r2SCAN+SOC predicts that the (112̄0) ordered In₀.₅Ga₀.₅P₀.₅Sb₀.₅ surface (R3m) (8.6 Å thick layer) (remark: doubtful: it includes the strain energy of another functional's geometry) has a γ_surf of 0.33 J m-2.